Calculated properties

| formula | symmetry | method | result |
|---|---|---|---|
| CaMg8Tc(CN2)10 | P-3m1 | r²SCAN | ΔHf -0.64 eV/atom |
| Mo12CoZn11O48 | C2 | r2SCAN+U | calculated smallest valence-to-conduction band separation at the same k-point 3.50 eV |
| V2NF3 | P4/mmm | r2SCAN+U | bulk modulus 164 GPa |
| CoMgTe3 | Pmn2_1 | r2SCAN+rVV10 | ρ 6.45 g cm⁻³; decomposition energy ΔEd (compound minus competing phases) 53 meV atom⁻¹; cohesive energy of the solid 3.34 eV/atom; total density of states (TDOS) at EF 0.19 per eV per atom |